Computed values

ScAlGeSe (I-4m2) by TM => ΔHf -0.6 eV/atom
KAuCl2 (C2/m) by r2SCAN => ΔHf -1.2 eV/atom
Ba3Zn2NiO6 (C2) by LDA (remark: doubtful: it includes the strain energy of another functional's geometry) => ΔHf -2.1 eV/atom
ScGaO3 (P6_3cm) by HSE06 => ΔHf -2.9 eV/atom
Y4SiPTeSe (P2/m) by HSE06 => ΔHf -1.7 eV/atom
PdAuIn2 (P4/mmm) by PBEsol => ΔHf -0.3 eV/atom
PoBiBr (P3m1) by PET-MAD-S 1.6+D3(BJ) (machine-learned potential) => ΔHf -0.6 eV/atom
LaTaO4 (lanthanum tantalate) (C2/c) by r2SCAN => ΔHf -3.6 eV/atom
Ta2Nb4Al7 (R-3m) by r2SCAN => ΔHf -0.4 eV/atom
MgCd2Zn2Se5 (R3m) by r2SCAN => ΔHf -0.9 eV/atom
Mn5Ni (P-62m) by r2SCAN => ΔHf 0.4 eV/atom
AuCu (Pm-3m) by PBEsol => ΔHf 0.0 eV/atom; vs measured: AuCu (AuCu I, P4/mmm): formation enthalpy = -17.9 kJ/mol, or -0.0929 eV/atom (298 K)